## free-standing (110) slab of tetragonal (P42/nmc) HfO$_{2}$ with 6 cation layers, hkl in the 3.6 × 3.6 × 5.2 Å cell setting, 3 H$_{2}$O/26 Å² adsorbed on each face
LDA on r2SCAN+rVV10 geometries results
remark: not checked against measurements
energy measured from the monoclinic (P21/c) bulk and a reservoir of free H$_{2}$O at 0 K: -204.9 meV per cation
parent bulk phase energy with the monoclinic (P21/c) bulk set to zero: 114.6 meV per cation

## free-standing (111) slab of monoclinic (P21/c) ZrO$_{2}$ with 5 cation layers, H$_{2}$O adsorbed on both faces, 4 per 49 Å² on each
r2SCAN+rVV10 results
remark: not checked against measurements
energy measured from the monoclinic (P21/c) bulk and a reservoir of free H$_{2}$O at 0 K: -50.5 meV per cation

## free-standing (100) slab of tetragonal (P42/nmc) Hf$_{0.5}$Zr$_{0.5}$O$_{2}$ with 8 cation layers, Miller indices referred to a 3.6 × 3.6 × 5.2 Å cell, alternating Hf and Zr planes, 2 H$_{2}$O adsorbed per 37 Å² cell on each surface
one-shot HSE06 on r2SCAN+rVV10 orbitals and geometries results
remark: not checked against measurements
energy measured from the monoclinic (P21/c) bulk and a reservoir of free H$_{2}$O at 0 K: 163.1 meV per cation
parent bulk phase energy with the monoclinic (P21/c) bulk set to zero: 125.5 meV per cation